Cu3 Zr1 (P6_3/mmc, #194), (0001) facet, 8.4-Å-thick slab / PBEsol / work function: 4.3 eV
Hf2 Ru1 Si2 (C2/m, #12), (010) facet, 8.0-Å-thick slab / PBEsol / work function: 4.4 eV
TiTa4W5 (P4/mmm), (110) surface, 4.5 Å film / HSE06 / work function: 4.7 eV
Br2 Cu1 Li4 N1 (Immm, #71), (100) facet, 5.5-Å-thick slab / r2SCAN / work function: 3.5 eV
Al2 Cu3 Hf2 Ni1 (P3m1, #156), (11-20) facet, 4.1-Å-thick slab / PBEsol / work function: 4.4 eV
Rh2 Ti1, (010) thin film, thickness of about 8 Å, with substitution of the outermost Rh by Co / r2SCAN (remark: doubtful) / work function: 4.2 eV
Fe1 Nb2 (I4/mcm, #140), (100) facet, 12.0-Å-thick slab / r2SCAN / work function: 3.2 eV
Fe2 Mn1 Ni2 (P4/mmm, #123), (110) facet, 3.5-Å-thick slab / HSE06 / work function: 4.1 eV